DFT results

Q: What does DFT (PBEsol) give for tetragonal Co2Ga2IrMn2Pd (P4mm)?
A: The net moment is 1.16 μB per atom.

Q: What does r2SCAN meta-GGA give for Co6Al (R-3) (at 6 GPa)?
A: The net moment is 1.54 μB per atom.

Task: estimate the r2SCAN meta-GGA result for orthorhombic Hf4Mn (Ibam) (under biaxial strain of +1% in the (001) plane, other dimensions fixed).
Answer: net moment 0.25 μB per atom

Task: estimate the DFT-LDA result for cubic AgAlHfNi (F-43m) (lattice parameters set to TiNiAgAl values).
Answer: net moment 0.00 μB per atom

Q: What does r2SCAN meta-GGA give for tetragonal BaMn2NdO5 (P4/mmm)?
A: The net moment is 1.33 μB per atom.

Q: What does r2SCAN meta-GGA give for U2NiZnSn2 (P-6m2) (+1% biaxial strain in the (0001) plane)?
A: The net moment is 1.06 μB per atom.

Q: What does WC give for cubic CrIr3 (Pm-3m) ([111] axis strained uniaxially by -0.75%)?
A: The net moment is 0.28 μB per atom.

Task: estimate the HSE06 hybrid DFT result for monoclinic Ba2MnO8P2 (C2/m) (under biaxial strain of +1.6% in the (001) plane, other dimensions fixed).
Answer: net moment 0.38 μB per atom

Task: estimate the DFT (PBEsol) result for tetragonal Cl4FNa2Ti (P4/mmm).
Answer: net moment 0.12 μB per atom

Q: What does PBEsol+SOC give for tetragonal CoInMn (I4mm)?
A: The net moment is 1.63 μB per atom.

Q: What does r2SCAN+rVV10 give for monoclinic CoRu5Sn6 (C2/m)?
A: The net moment is 0.39 μB per atom.

Task: estimate the r2SCAN meta-GGA result for SrNi2F8 (I422).
Answer: net moment 0.18 μB per atom